| Crystal | Symmetry | System | Method | Result |
|---|---|---|---|---|
| Mg7Al | I4/mmm | neutral Mg interstitial, 40-atom cell | vdW-DF-cx | DOS within ~0.4 eV of E_F 0.417 states/eV per atom |
| Pt2NiCu2Al7 | Cm | - | HISS | DOS within ~0.4 eV of E_F 0.342 states/eV per atom |
| MnAu2Al | P63/mmc | - | r²SCAN+rVV10 | DOS within ~0.4 eV of E_F 0.252 states/eV per atom; spin polarization ratio near the Fermi energy -2.47 %; maximum local spin moment 4.400 μB |
| GaNb5Sb2 | C2/c | neutral antisite Nb on the Sb sublattice, supercell of 32 atoms | BEEF-vdW | DOS within ~0.4 eV of E_F 0.670 states/eV per atom |
| β-ditantalum nitride | - | substitutional Sc on the Ta site, 1 in every 18 substituted | HLE17 | DOS within ~0.4 eV of E_F 0.347 states/eV per atom |
| RhCaGe3 | I4mm | substitutional Mg on the Ca site, 1 in every 5 substituted | r2SCAN | DOS within ~0.4 eV of E_F 0.359 states/eV per atom |
| B2 ruthenium aluminide | Pm-3m | substitutional In on the Ru site, 1 in every 16 substituted | r²SCAN+rVV10 | DOS within ~0.4 eV of E_F 0.621 states/eV per atom |
| GaZn7La2 | P-4m2 | neutral Zn vacancy defect (site 5 of 5), supercell of 30 atoms | LDA | DOS within ~0.4 eV of E_F 0.591 states/eV per atom |